DFT results

[HSE06 on r2SCAN+rVV10 geometries] layered hexagonal (held flat) GaN with Mg on 25% of the cation sites and Zr on 25% of the cation sites, stress-free, one quasi-random Ga24Mg12Zr12N48 cell (remark: this method missed its lab check): computed energy gap (counting any defect levels) = 2.3 eV
[r2SCAN+rVV10] R-type (parallel) bilayer InSe sliding from the AbbA BccB state to the AbbA CaaC state, under a normal load of 8 GPa, stacking sequence read from the bottom, uppercase = anion (remark: not checked against measurements): second-order 2D elastic constant C11 of a single sheet = 59.9 N/m, second-order 2D elastic constant C12 of a single sheet = 17.5 N/m